Computed values

Compound	Space group	Case	Functional	Remark	Result
Pb₄SSe₂Te	No. 123	-	r²SCAN	-	a 4.415 Å; lattice constant c 12.41 Å; theoretical density 7.868 g cm⁻³; mean nearest-neighbour (NN) spacing 3.032 Å; mean bond length at the Pb site for 6-fold coordination 3.116 Å
hafnium tantalum nitride Hf₃TaN₄	No. 25	-	r²SCAN	-	a 3.093 Å; b 5.457 Å; lattice constant c 5.365 Å
AuSb2S2	-	sheet	GGA-PBEsol	doubtful: a reported test of magnetic order or of stability may not show what is said of it	a 3.953 Å; b 6.946 Å
titanium vanadium nitride Ti₅VN₃	No. 65	N-site O (site 4 of 4), on 1 of 12 sublattice sites	r²SCAN	-	a 6.976 Å; b 20.56 Å; lattice constant c 2.999 Å; mean dopant-site bond length (CN = 6) 2.084 Å; lattice volume change on a per-atom basis -0.056 %
La-Rh compound La₃Rh₂	No. 148	-	r²SCAN	-	a 8.975 Å; lattice constant c 17.06 Å
VSe2	R3m	-	r2SCAN+D3(BJ)	-	a 3.330 Å; lattice constant c 19.02 Å; theoretical density 5.698 g cm⁻³; mean nearest-neighbour (NN) spacing 2.487 Å; average interlayer spacing 6.341 Å
MgCd₅Se₂Te₄	No. 156	Te-site As (site 3 of 4), on 1 of 12 sublattice sites	r²SCAN	-	a 4.488 Å; lattice constant c 22.23 Å; mean dopant-site bond length (CN = 4) 2.545 Å; lattice volume change on a per-atom basis -1.488 %
calcium thallium bromide CaTl₂Br₄	No. 12	-	HSE	-	a 14.59 Å; b 4.310 Å; lattice constant c 9.257 Å; theoretical density 4.983 g cm⁻³; mean nearest-neighbour (NN) spacing 3.006 Å; conventional unit cell angle β 118.4 degrees
indium bismuth selenide In₂BiSe	No. 70	-	r²SCAN	-	a 8.604 Å; b 8.629 Å; lattice constant c 12.03 Å; theoretical density 7.701 g cm⁻³; mean nearest-neighbour (NN) spacing 2.906 Å; mean bond length at the Se site for 6-fold coordination 2.986 Å
yttrium rhodium phosphide YRh₃P	No. 107	-	r²SCAN	-	a 3.962 Å; lattice constant c 10.40 Å; theoretical density 8.714 g cm⁻³; mean nearest-neighbour (NN) spacing 2.382 Å; shortest nearest-neighbor distance 2.194 Å
scandium hafnium phosphide Sc₂HfP₂	No. 127	-	r²SCAN	-	a 6.998 Å; lattice constant c 3.639 Å; theoretical density 6.155 g cm⁻³; mean nearest-neighbour (NN) spacing 2.652 Å; shortest nearest-neighbor distance 2.647 Å
TiSi₂C₃	No. 8	Si-site Bi (site 1 of 4), on 1 of 16 sublattice sites	r²SCAN	-	a 16.76 Å; b 3.189 Å; lattice constant c 5.165 Å; mean dopant-site bond length (CN = 4) 2.214 Å; lattice volume change on a per-atom basis 2.624 %
potassium chromium disulfide	No. 160	-	r²SCAN	-	a 3.635 Å; lattice constant c 21.48 Å
Cd₂Zn₂SSe₃	No. 156	Se-site Bi (next to 4 Zn), on 1 of 12 sublattice sites	r²SCAN	-	a 4.129 Å; lattice constant c 13.74 Å; mean dopant-site bond length (CN = 4) 2.668 Å; lattice volume change on a per-atom basis 1.988 %
titanium cobalt silicide TiCoSi	No. 189	Si-site Au (next to 6 Co and 3 Ti), 16.7% Au-doped	r²SCAN	-	a 5.957 Å; lattice constant c 3.851 Å; mean dopant-site bond length (CN = 9) 2.536 Å; lattice volume change on a per-atom basis 3.472 %
lanthanum rhodium palladium boride La₂Rh₂Pd₄B	No. 123	Pd-site Pt (13-fold site), on 1 of 16 sublattice sites	r²SCAN	-	a 4.279 Å; lattice constant c 8.328 Å; average distance from the dopant site to its nearest neighbor 2.128 Å; lattice volume change on a per-atom basis 0.082 %